## β-Si3N4(0001) with 6.0 NH2 and 6.0 NH per nm², reaction N-H* + SiMe3(NEt2) → N-SiMe3* + HNEt2 (first ligand exchange), 1.50 nm² cell
HSE06-D3(BJ)//r²SCAN+rVV10 results
remark: not checked against measurements
adsorption energy before reaction (negative if bound): -0.69 eV
reaction energy (from the separated reactants to the separated products): -0.57 eV

## silicon (100)-(2×1) with a single chlorine on each dimer atom, etch step (*Ge)2SiCl2 + Cl2(g) → (*Ge)SiCl3 + *GeCl (Cl2 breaking the Si-Ge back bond; once the site has reacted with 1 Cl2; Ge in place of two of the site's Si neighbours), surface unit cell of 1.18 nm²
ωB97M-V//r²SCAN+rVV10 results
remark: not checked against measurements; includes the strain of a crowded layer
adsorption energy before reaction (negative if bound): -0.18 eV
reaction energy (from the separated reactants to the product): -2.65 eV

## α-cristobalite SiO2(101) with 4.9 single Si-OH groups per nm², reaction O-AlMe(OiPr)* + O3 → O-AlMe(OCMe2-OOOH)* (oxidant's insertion; following O-H* + AlMe2(OiPr) → O-AlMe(OiPr)* + CH4; the grafted Al is bonded to one O and one OH of the surface), surface cell area 1.63 nm²
r²SCAN+rVV10 results
remark: not checked against measurements
adsorption energy before reaction (negative if bound): -0.43 eV
reaction energy (from the separated reactants to the product, at the best site found): -2.59 eV

## unpassivated, adsorbate-free Si(001) surface, 2×1, reaction SbH3(g) → SbH2* + H* (dissociative adsorption; SbH2 goes to the Ge atom and H to the Si atom) at neighbouring atoms of two dimers in one row (bare Si and bare Ge), surface cell area 2.36 nm²
rev-vdW-DF2//r²SCAN+rVV10 results
remark: not checked against measurements; the adsorbed state is at another site
adsorption energy before reaction (negative if bound): -0.85 eV

## clean Ge(001)-(2×1) under −1.5% biaxial strain, reaction Ge2H6(g) → GeH3* + GeH3* (dissociative adsorption; the two halves go to facing atoms of two dimer rows) at whichever two nearby dimer atoms give the lowest path (bare Ge and bare Ge), surface cell area 2.48 nm²
HSE06-D3(BJ)//r²SCAN+rVV10 results
remark: not checked against measurements
adsorption energy before reaction (negative if bound): -0.74 eV
reaction energy (from the separated reactants to the product): -1.66 eV
reaction energy (from the separated reactants to the product, at the best site found): -2.15 eV

## unmodified (001) face of monoclinic-phase HfO2, etch step CF4(g) → CF3 (on 1 Hf and 1 O) + F (on 2 Hf) (CF4 breaking its C-F bond), surface unit cell of 1.06 nm²
r²SCAN+rVV10 results
remark: not checked against measurements; the surface is metastable, as it has a lower form
adsorption energy before reaction (negative if bound): -0.39 eV
reaction energy (from the separated reactants to the product): -3.05 eV